DFT results

Calculations on a neutral Au-on-Pt antisite defect in tetragonal intermetallic Sc3Pt2Au [No. 123] (periodic cell with 24 atoms) with DFT-r2SCAN yield a density of states within about 0.4 eV of the Fermi energy of 0.603 states/eV per atom.

Calculations on a neutral Pd-on-Mo antisite in MoPd4 [R-3m] (35-atom cell) with DFT-r2SCAN yield a density of states within about 0.4 eV of the Fermi energy of 1.070 states/eV per atom.

With DFT-HSE06, we obtain for orthorhombic LiMgLa2Rh2Si4 [No. 21] a bulk elastic modulus of 108 GPa.

Calculations on trigonal magnesium cadmium mercury telluride Mg2Cd3HgTe6 [No. 156] with DFT-HSE06 yield a theoretical width of the largest electronic gap close to E_F of 1.284 eV and a theoretical HOMO-LUMO gap of 1.284 eV.